First-principles data

Q: What does DFT (r2SCAN) give for the boron–carbon complex (BN–CN) in hexagonal BN (+1 charge state, lattice parameters fixed at experimental values) (remark: such values missed their lab check)?
A: The initial-state shift in N 1s core-electron binding energy (ΔCEBE) from its perfect-crystal value, for a single atom 2.3 Å from the defect center is 0.46 eV, the initial-state shift in N 1s core-electron binding energy (ΔCEBE) from its perfect-crystal value, for a single atom 2.6 Å from the defect center is 1.12 eV, the initial-state shift in N 1s core-electron binding energy (ΔCEBE) from its perfect-crystal value, for a single atom 3.2 Å from the defect center is 1.00 eV, the nitrogen 1s initial-state core-level shift (CLS) in binding energy with respect to the pristine crystal, for the one atom with the lower value among 2 inequivalent types 3.3 Å from the center of the defect is 0.92 eV, the initial-state N 1s core-level binding energy shift relative to the pristine crystal for an atom 3.3 Å from the defect center (higher value of 2 inequivalent site types at that distance) is 1.24 eV and the initial-state shift in N 1s core-electron binding energy (ΔCEBE) from its perfect-crystal value, for a single atom 3.4 Å from the defect center is 1.31 eV.

Q: What does DFT (r2SCAN) give for the cadmium–oxygen complex (CdGa–ON) in α-GaN (defect charge of 0) (remark: such values missed their lab check)?
A: The mean N 1s BE shift vs. defect-free bulk in the initial-state approximation (2 atoms 2.7 Å from the defect centre, lower-valued of 2 groups at this distance) is -0.55 eV, the initial-state N 1s core-level binding energy shift relative to the pristine crystal for an atom 2.7 Å from the defect center (higher value of 2 inequivalent site types at that distance) is -0.47 eV, the initial-state shift in N 1s core-electron binding energy (ΔCEBE) from its perfect-crystal value, for a single atom 3.0 Å from the defect center is 0.20 eV, the initial-state contribution to the N 1s XPS binding-energy shift from the pristine crystal, averaged over 2 atoms 3.3 Å from the defect centre is 0.18 eV, the initial-state contribution to the N 1s XPS binding-energy shift from the pristine crystal, averaged over 2 atoms 3.7 Å from the defect centre is 0.15 eV and the initial-state contribution to the N 1s XPS binding-energy shift from the pristine crystal, averaged over 2 atoms 4.0 Å from the defect centre is 0.11 eV.

Task: estimate the DFT (r2SCAN) result for the gallium–lithium complex (GaAl–LiAl) in wurtzite AlN (defect charge of -2) (remark: such values missed their lab check).
Answer: initial-state shift in N 1s core-electron binding energy (ΔCEBE) from its perfect-crystal value, for a single atom 1.2 Å from the defect center -1.81 eV, initial-state shift in N 1s core-electron binding energy (ΔCEBE) from its perfect-crystal value, for a single atom 2.1 Å from the defect center -0.82 eV, initial-state contribution to the N 1s XPS binding-energy shift from the pristine crystal, averaged over 2 atoms 2.6 Å from the defect centre -2.08 eV, initial-state contribution to the N 1s XPS binding-energy shift from the pristine crystal, averaged over 2 atoms 3.1 Å from the defect centre -0.71 eV and initial-state shift in N 1s core-electron binding energy (ΔCEBE) from its perfect-crystal value, for a single atom 3.4 Å from the defect center -1.94 eV